Calculated properties

LAK run on tetragonal LuY4P5 in #87 finished: 589 nm reflectivity = 35.49 %, refractive index at 589 nm = 3.313, 589 nm extinction coefficient = 1.393, refractive index at 193 nm = 2.014, 193 nm extinction coefficient = 1.975
r²SCAN+rVV10 run on monoclinic SnZrTeS2Se in #8 finished: mean bond length between the Zr site and its 6 nearest neighbours = 2.714 Å
GAM run on tetragonal Co4Ti3 in #139 finished: electronic DOS in a window of about ±0.2 eV centered on the Fermi energy = 1.226 states/eV per atom, spin polarization near the Fermi level = -50.47 %, highest spin moment of any atom = 1.685 μB
HSE06+BSE run on monoclinic MgSrO4 in #5, +1.5% biaxial strain in the (100) plane, other dimensions held finished: binding energy of the first direct exciton = 2.266 eV, energy of the first bright exciton = 4.604 eV, onset of the high-absorption region (α ≥ 10/μm) = 4.539 eV, 589 nm reflectivity = 8.980 %, refractive index at 589 nm = 1.856
MVS run on cubic AlNiCoTi in #216 (remark: doubtful) finished: highest spin moment of any atom = 1.286 μB
vdW-DF-cx run on cubic VS in #216 (remark: doubtful: it includes the strain energy of another functional's geometry) finished: relative total energy (Pnma phase taken as zero) = 468.0 meV/atom
DFT-LDA run on Nb3TiC2Ge2 in P3m1 finished: electronic DOS in a window of about ±0.2 eV centered on the Fermi energy = 0.465 states/eV per atom
OFR2 run on monoclinic Mg2Sr2SiGe in #11 finished: calculated E_gap = 0.00 eV
rev-vdW-DF2 run on YPt3Ge in P4mm finished: bulk modulus B0 = 127 GPa
HSE06 hybrid DFT run on rhombohedral CrPbF6 in #166 (remark: doubtful: the cells may be in different spin or electronic states, so their differences needn't come from the stated change) finished: highest spin moment of any atom = 2.027 μB
MACE-MPA-0 (machine-learned potential) run on orthorhombic Sn2MgPbTe4 in #65 finished: bulk modulus B0 = 38 GPa
PET-OMAD-S+D3(BJ) (machine-learned potential) run on triclinic C10H12N2O8S2 in #2 finished: softest optical mode frequency at q = 0 (negative if unstable) = 46.24 cm-1
r²SCAN+D3(BJ) run on monoclinic C5H8Se3 in #15, on the lattice of C5H8Te3 finished: conduction-band effective mass = 2.64 m₀
PBEsol+DMFT run on rhombohedral CrVW3N5 in #160, at 4.5 GPa (remark: not the ground state) finished: largest local d moment surviving at long times in the paramagnet = 2.672 μB, instantaneous d-shell moment (maximum over sites) = 2.931 μB
r2SCAN meta-GGA run on tetragonal TiW3Nb2C6 in #99 finished: formation energy = -0.31 eV per atom
optB88-vdW run on orthorhombic Al3TiHf4 in #69 (remark: doubtful: it includes the strain energy of another functional's geometry) finished: formation energy = -0.27 eV per atom
PBEsol+D3(BJ) run on tetragonal CuBaPSe4 in #82 finished: formation energy = -0.59 eV per atom
HSE06 hybrid DFT run on rhombohedral CuSc5Se6S2 in #160, -1% biaxial strain in the (0001) plane finished: length of lattice vector a = 7.670 Å, unit-cell parameter c = 19.22 Å, volumetric mass density = 4.204 g cm⁻³, ⟨dNN⟩ = 2.501 Å, shortest Sc–neighbor distance in the first coordination shell = 2.460 Å, longest Sc–neighbour distance in the first coordination sphere = 2.741 Å
MACE-MPA-0 (machine-learned potential) run on tetragonal Ga2Ir2Fe2TaZr in #115 finished: elastic stiffness c44 = 100.2 GPa, Poisson's ratio from the Hill-averaged bulk and shear moduli = 0.350, speed of sound (longitudinal, polycrystalline) = 4.739 km/s, transverse wave speed cT in a polycrystalline solid = 2.275 km/s, θD from elastic constants = 310.4 K
DFT-LDA run on trigonal CdSb2 in #164 (remark: doubtful) finished: average band velocity magnitude at EF = 7.828 10⁵ m/s
r2SCAN meta-GGA run on Sn4Se5Te3 in P3m1 finished: calculated E_gap = 0.00 eV
PBEsol+DMFT run on trigonal Sn2Co4Cr3 in #164 (remark: not the ground state) finished: largest local d moment surviving at long times in the paramagnet = 3.393 μB, instantaneous d-shell moment (maximum over sites) = 3.654 μB
DFT (PBEsol) run on monoclinic BaGe2O3 in #15, at 2 GPa finished: onset of the high-absorption region (α ≥ 10/μm) = 2.322 eV, 589 nm reflectivity = 22.43 %, refractive index at 589 nm = 2.740, 589 nm extinction coefficient = 0.376, refractive index at 193 nm = 1.868, 193 nm extinction coefficient = 0.974
WC run on AlTa2C MAX phase in #194 finished: electronic DOS in a window of about ±0.2 eV centered on the Fermi energy = 0.345 states/eV per atom
r2SCAN meta-GGA run on tetragonal VNbY2O8 in #119, +1% biaxial strain in the (110) plane, other dimensions held finished: strain energy Es = 2.373 meV/atom, direction-averaged in-plane stress σip (positive for tension) = 3.076 GPa
r2SCAN meta-GGA run on Yb4SiSe3 in P2/c finished: formation energy = -1.77 eV per atom
HSE06 hybrid DFT run on orthorhombic CdPb3SSe3 in #44, -1% uniaxial strain along [100] finished: calculated E_gap = 1.22 eV
vdW-DF-cx run on monoclinic HgAg2GeO4 in #5 finished: electronic DOS in a window of about ±0.4 eV centered on the Fermi energy = 0.273 states/eV per atom
DFT (PBEsol) run on orthorhombic Ca2CdPBi in #36, -2.25% uniaxial strain along [100] finished: strain energy Es = 3.594 meV/atom, σ (uniaxial, tension positive) = -1.870 GPa
MACE-MPA-0 (machine-learned potential) run on tetragonal SnZrSr2O6 in #123 finished: formation energy = -2.85 eV per atom
HSE06 hybrid DFT run on orthorhombic Cu4ScGd in #51 finished: electronic DOS in a window of about ±0.4 eV centered on the Fermi energy = 0.524 states/eV per atom, spin polarization near the Fermi level = 4.15 %, highest spin moment of any atom = 7.167 μB
rVV10 run on alpha-O in C2/m finished: conduction-band effective mass = 2.38 m₀